Task: estimate the r2SCAN+rVV10 result for P42/nmc tetragonal HfO$_{2}$ containing 6.25% yttrium and 6.25% tantalum on the metal sites (stress-free, Hf$_{28}$Y$_{2}$Ta$_{2}$O$_{64}$ SQS supercell, one configuration) (remark: the tetragonal cell is distorted, and is tetragonal only on average).
Answer: volume per cation site 33.34 Å³

Task: estimate the ωB97M-V//ωB97X-D3(BJ) result for gaseous GaCl(OH2) (name: aquachlorogallium) (remark: not checked against measurements).
Answer: vertical ionization energy 9.37 eV, adiabatic ionization energy 8.67 eV, adiabatic electron affinity (the anion is in loosely held pieces) 0.27 eV and anion vertical detachment energy (the anion is in loosely held pieces) 0.73 eV

Task: estimate the DFT (r2SCAN) result for near-interface V_O in a HfO$_{2}$/SiO$_{2}$/Si(110) heterostructure (2.5 Å into the amorphous SiO2 from interface 1, the upper (110) face of Si against SiO2, at a site bonded to 2 Si, Fermi level at the VBM of Si, against O2 molecules) (remark: one site in one model; not checked against measurements).
Answer: formation energy (charge 0) 4.51 eV

Q: What does HSE06-D3(BJ)//r2SCAN+rVV10 with a CCSD(T) cluster correction give for the etch step (*Ge)2(*GeH)GeH + HF(g) → (*Ge)2(*GeH)GeF + H2(g) (HF replacing H) on Ge(100)-(2×1):H with one H per dimer atom (1.28 nm² surface cell) (remark: not checked against measurements)?
A: The adsorption energy before reaction (negative if bound) is -0.16 eV, the reaction energy (from the separated reactants to the separated products) is -0.22 eV, the reaction energy (from the separated reactants to the adsorbed products, before desorption) is -0.28 eV and the desorption energy of the gaseous product is 0.07 eV.

Task: estimate the r2SCAN on r2SCAN+rVV10 geometries result for a freestanding ($\bar{1}$01)-oriented monoclinic ZrO$_{2}$ (P21/c) thin film with a thickness of 10 cation layers (nothing adsorbed on either face) (remark: not checked against measurements).
Answer: surface energy (mean of both faces) 1.46 J/m2, energy relative to the bulk monoclinic (P21/c) phase 323.2 meV per cation and magnitude of the difference between its faces' vacuum levels 0.00 eV

Task: estimate the HISS result for a pair made of hydrogen at an interstitial site and aluminum substituting for hafnium in monoclinic hafnia (space group P2$_{1}$/c) (total spin moment of 1 μB in the -1 charge state and 0 μB in the -2 charge state, with a metastable structure in the -2 charge state) (remark: one charge is never the lowest (negative U); a lower electronic state was found; depends on the cell's size; the host also self-traps holes; such values missed their lab check).
Answer: vertical emission energy if radiative (hole capture at charge -2) 5.61 eV

Q: What does transition-state theory on ωB97M-V//r2SCAN+rVV10 give for the reaction SnCl4 → SnCl3* + Cl* on dried non-crystalline SiO$_{2}$ featuring exposed, strained Si sites and free OH groups at an areal density of 1.4 nm⁻² (1.45 nm² slab cell, gas phase at 10 Pa) (remark: r2SCAN+rVV10 missed its lab check on sticking probabilities; an unconfirmed saddle; one patch of a glass that a learned potential made; the product can fall back, so it assumes a further step that takes 1 s; the slab has a lower form; with estimated vibrations)?
A: The log10 of the net rate per site in s⁻¹, ignoring competing reactions (150 °C) is 1.5, the log10 of the net rate per site in s⁻¹, ignoring competing reactions (250 °C) is -1.1, the log10 of the net rate per site in s⁻¹, ignoring competing reactions (350 °C) is -3.0 and the log10 of the net rate per site in s⁻¹, ignoring competing reactions (450 °C) is -4.3.

Q: What does transition-state theory on rev-vdW-DF2//r2SCAN+rVV10 give for the reaction HfCp(NMe2)3 → C11H22HfN3* + H* (by C-H scission; HfCp(NMe2)3 = (cyclopentadienyl)tris(dimethylamido)hafnium) at a full inhibitor layer of 2,2,6,6-tetramethyl-3,5-heptanedione (enol) (bound by Hthd → C11H19O2* + ½ H2; 1.9 per nm²) on bare Ru(0001) (1.57 nm² cell, gas at 10 Pa) (remark: not checked against measurements; a product has no bond to the surface, and might desorb; assumes that the H is carried off; with estimated vibrations)?
A: The log10 of the net rate per site in s⁻¹, ignoring competing reactions (150 °C) is -25.5, the log10 of the net rate per site in s⁻¹, ignoring competing reactions (250 °C) is -22.0 and the log10 of the net rate per site in s⁻¹, ignoring competing reactions (350 °C) is -19.5.

Task: estimate the PBEsol ΔSCF on r2SCAN+rVV10 geometries result for a C atom (in C2H5; bonded to 3 H and C, and to Co of the surface) of reacted AlEt3 (split into C4H10Al (on Co) and C2H5 (on Co)) on bare Co(0001) (coverage 1.19 per nm²) (remark: its lab check passed, but had no case like this; other products may be lower).
Answer: core-level C 1s binding energy (from the Fermi level, calibrated to one measured line) 284.71 eV

Task: estimate the PBEsol ΔSCF on r2SCAN geometries result for a pair made of magnesium substituting for zinc and lithium substituting for zinc in IGZO (space group P2/m) (Ga and Zn ordered in rows, charge -1, atom: Mg with 5 O at 1.96 to 2.15 Å, part of the defect) (remark: such values missed their lab check, which had only other elements; the frozen core may make Mg's shifts 10 to 20% too large).
Answer: core-level Mg 2p binding-energy shift (relative to Mg on Zn's site at charge 0) -0.44 eV

Q: What does rev-vdW-DF2 give for the reaction 3 AlH(CH3)2(g) + CoCl2(g) → CoAl(s) + 2 AlH(CH3)Cl(g) + 1/2 H2(g) + 4 CH3(g) (remark: this method missed its lab check, putting depositions too far uphill)?
A: The electronic reaction energy is 1.70 eV, the reaction free energy with each gas at 1 bar (200 °C) is 0.14 eV, the reaction free energy with each gas at 1 bar (300 °C) is -0.12 eV and the reaction free energy with each gas at 1 bar (400 °C) is -0.39 eV.

Q: What does RPBE//rev-vdW-DF2 give for the reaction CH$_{3}$OH* + F* → CH$_{3}$O* + HF* on Mo(110) precovered with 10.7 F per nm² (surface cell area 1.12 nm²) (remark: an adsorbed state may be short-lived; the layer has a lower arrangement that the search missed; the top lies below the separated reactants or products)?
A: The reverse activation barrier from the separately adsorbed products is 0.20 eV.

Task: estimate the DFT (r2SCAN) result for La,Sc-codoped polar orthorhombic (Pca2_1) Hf$_{0.5}$Zr$_{0.5}$O$_{2}$ with La on 3.12% and Sc on 3.12% of the cation sites and compensating vacancies on 1.56% of the O sites (stress-free, Hf$_{15}$Zr$_{15}$LaScO$_{63}$ SQS supercell, one configuration) (remark: not checked against measurements).
Answer: calculated band gap (counting any defect levels) 3.91 eV

Task: estimate the r2SCAN+rVV10 result for the reaction SiH2(g) → SiH2* (addition to dangling bonds; the Si atom bridges the two sites) at the two atoms of one dimer (bare Ge and bare Ge) on clean Si(001)-(2×1) (2.36 nm² surface cell) (remark: not checked against measurements; a structure isn't fully relaxed).
Answer: reaction energy (from the separated reactants to the product) -3.27 eV

Q: What does PBEsol + Landauer transport give for interstitial O impurity at an asymmetric Σ27 grain boundary in fcc Rh, (1 $\bar{4}$ 1)/($\bar{1}$1 $\bar{4}$ 5), misorientation 35.4° (ML-potential energy ranking 2 of 146 (1 = lowest energy), solute loading 1.09 atoms per nm²) (remark: the same calculation in r2SCAN missed its lab check on pure metals' clean boundaries)?
A: The specific resistance added to the clean boundary's is 0.020 fΩ m², the specific resistance is 0.476 fΩ m², the mean electron reflection probability (incident from the (1 -4 1) grain) is 52.9 %, the mean electron reflection probability (incident from the (-11 -4 5) grain) is 52.5 % and the Landauer conductance per area is 1.106 ×10¹⁵ S/m².

Task: estimate the PBE0-D3(BJ)//ωB97X-D3(BJ) result for gaseous Ta(OEt) (name: ethoxotantalum) (remark: not checked against measurements; a ground state's spin is unsure).
Answer: adiabatic ionization energy 6.24 eV